amorphous In-Ga mixed oxide with a molar In-to-Ga ratio of 1:5, O atom (bonded to 3 Ga at 1.83 to 1.98 Å), quenched structure 1, no defects
functional: r²SCAN with semicore states
remark: such values missed their lab check; a learned potential made the glass
quadrupole coupling C_Q of ¹⁷O: 6.44 MHz

amorphous InGaZnO₄ with a low mass density of 4.75 g cm⁻³, O atom (bonded to 1 In, 1 Ga and 1 Zn; 3.17 Å from the defect) at an O vacancy (charge +2; the missing O was bonded to 1 In and 2 Ga; nearest metals In at 2.5 Å, Ga at 2.6 Å, Ga at 2.8 Å, Zn at 3.3 Å and Zn at 3.3 Å)
functional: HSE06 on r²SCAN geometries
remark: such values missed their lab check; a learned potential made the glass
quadrupole coupling C_Q of ¹⁷O: 5.90 MHz

amorphous In-Ga-Zn oxide (In:Ga:Zn = 3:1:2), O atom (bonded to 3 In; to 3 In and 1 Zn without the defect; 2.66 Å from the defect) at an O vacancy holding one H (charge +1; as H on metal; the missing O was bonded to 2 In and 2 Zn; nearest metals Zn at 1.9 Å, In at 2.1 Å, In at 2.9 Å, Zn at 3.1 Å and Ga at 3.1 Å)
functional: r2SCAN
remark: such values missed their lab check; a learned potential made the glass; the sign means little, as η is near 1
quadrupole coupling C_Q of ¹⁷O: -3.64 MHz
field-gradient asymmetry η: 0.94

amorphous multicomponent oxide with In, Ga and Zn cations in a mole ratio of 5:1:6, O atom (bonded to 3 In and 1 Zn at 2.07 to 2.22 Å), quenched structure 3, no defects
functional: r²SCAN with semicore states
remark: such values missed their lab check; a learned potential made the glass
quadrupole coupling C_Q of ¹⁷O: 2.96 MHz

amorphous In-Ga oxide (In:Ga = 2:1), O atom (neighbours Ga at 1.89 Å (which has 4 O), Ga at 1.93 Å (4 O), In at 2.17 Å (5 O), In at 2.56 Å (5 O); 1.69 Å from the defect) at an O vacancy (charge +2; the missing O was bonded to 3 In and 1 Ga; nearest metals In at 2.1 Å, Ga at 2.1 Å, In at 2.4 Å, In at 2.7 Å and Ga at 3.1 Å)
functional: LAK on r²SCAN geometries
remark: such values missed their lab check; a learned potential made the glass
quadrupole coupling C_Q of ¹⁷O: 3.11 MHz
field-gradient asymmetry η: 0.35

amorphous Ga-Zn mixed oxide with a molar Ga-to-Zn ratio of 1:2, O atom (bonded to 2 Ga and 1 Zn at 1.82 to 1.94 Å), quenched structure 1, no defects
functional: LAK on r²SCAN geometries
remark: such values missed their lab check; a learned potential made the glass; the sign means little, as η is near 1
quadrupole coupling C_Q of ¹⁷O: 4.30 MHz

amorphous multicomponent oxide with In, Ga and Zn cations in a mole ratio of 2:3:1, O atom (bonded to 1 In, 1 Ga and 2 Zn; 2.75 Å from the defect) at an O vacancy holding one H (charge +1; as H on metal; the missing O was bonded to 1 In and 2 Ga; nearest metals Ga at 1.8 Å, In at 2.2 Å, Ga at 2.9 Å, Ga at 3.4 Å and Ga at 3.6 Å)
functional: HSE06 on r²SCAN geometries
remark: such values missed their lab check; a learned potential made the glass; includes a lasting rearrangement of the glass
quadrupole coupling C_Q of ¹⁷O: 4.66 MHz

amorphous multicomponent oxide with In, Ga and Zn cations in a mole ratio of 1:2:1, O atom (bonded to 1 In, 1 Ga and 1 Zn; 3.82 Å from the defect) at interstitial H (charge +1; as a hydroxyl; nearest metals Zn at 2.3 Å, Ga at 2.5 Å, In at 2.7 Å, Zn at 2.8 Å and Ga at 3.0 Å)
functional: HSE06 on r²SCAN geometries
remark: such values missed their lab check; a learned potential made the glass; includes a lasting rearrangement of the glass
quadrupole coupling C_Q of ¹⁷O: 5.27 MHz

amorphous In-Zn mixed oxide with a molar In-to-Zn ratio of 1:1, O atom (bonded to 3 In and 1 Zn; 3.59 Å from the defect) at interstitial H (charge -1; as a hydroxyl; nearest metals Zn at 2.4 Å, Zn at 2.5 Å, In at 2.5 Å, In at 2.6 Å and In at 2.7 Å)
functional: r2SCAN
remark: such values missed their lab check; a learned potential made the glass; it may ionize in a larger cell; metals trap two of the electrons, and in HSE06 such forms are almost never as stable as charge +1; includes a lasting rearrangement of the glass
quadrupole coupling C_Q of ¹⁷O: 2.36 MHz
field-gradient asymmetry η: 0.48

amorphous In-Ga-Zn oxide (In:Ga:Zn = 2:1:2), O atom (neighbours Ga at 1.78 Å (which has 4 O), Ga at 1.85 Å (4 O), In at 2.16 Å (6 O); 2.92 Å from the defect) at an O vacancy (charge +2; the missing O was bonded to 1 In and 2 Ga; nearest metals Ga at 2.6 Å, In at 2.7 Å, Ga at 2.8 Å, Zn at 3.3 Å and Ga at 3.3 Å)
functional: LAK on r²SCAN geometries
remark: such values missed their lab check; a learned potential made the glass
quadrupole coupling C_Q of ¹⁷O: -4.03 MHz
field-gradient asymmetry η: 0.45

amorphous multicomponent oxide with In, Ga and Zn cations in a mole ratio of 1:1:4, O atom (bonded to 1 In and 2 Zn at 1.90 to 2.07 Å), quenched structure 4, no defects
functional: LAK on r²SCAN geometries
remark: such values missed their lab check; a learned potential made the glass
quadrupole coupling C_Q of ¹⁷O: 4.33 MHz

amorphous multicomponent oxide with In, Ga and Zn cations in a mole ratio of 4:2:3, O atom (bonded to 2 In and 2 Zn at 2.05 to 2.37 Å), quenched structure 1, no defects
functional: LAK on r²SCAN geometries
remark: such values missed their lab check; a learned potential made the glass
quadrupole coupling C_Q of ¹⁷O: 1.95 MHz

amorphous multicomponent oxide with In, Ga and Zn cations in a mole ratio of 10:1:1, O atom (bonded to 3 In at 2.08 to 2.25 Å), quenched structure 4, no defects
functional: LAK on r²SCAN geometries
remark: such values missed their lab check; a learned potential made the glass
quadrupole coupling C_Q of ¹⁷O: 3.47 MHz

amorphous In-Ga-Zn oxide (In:Ga:Zn = 5:1:3), O atom (bonded to 4 In at 2.09 to 2.24 Å), defect-free, quenched sample 2
functional: LAK on r²SCAN geometries
remark: such values missed their lab check; a learned potential made the glass
quadrupole coupling C_Q of ¹⁷O: 1.85 MHz

amorphous In-Ga-Zn oxide (In:Ga:Zn = 1:1:2), O atom (bonded to 3 In and 1 Zn at 2.01 to 2.27 Å), defect-free, quenched sample 3
functional: HSE06 on r²SCAN geometries
remark: such values missed their lab check; a learned potential made the glass
quadrupole coupling C_Q of ¹⁷O: -1.82 MHz

amorphous multicomponent oxide with In, Ga and Zn cations in a mole ratio of 2:2:1, O atom (bonded to 1 In, 1 Ga and 2 Zn; to 1 Ga and 2 Zn without the defect; 3.37 Å from the defect) at interstitial H (charge -1; as a hydroxyl; nearest metals Zn at 2.3 Å, Ga at 2.4 Å, Ga at 2.4 Å, In at 2.8 Å and In at 2.9 Å)
functional: LAK on r²SCAN geometries
remark: such values missed their lab check; a learned potential made the glass; it may ionize in a larger cell; metals trap two of the electrons, and in HSE06 such forms are almost never as stable as charge +1
quadrupole coupling C_Q of ¹⁷O: 2.55 MHz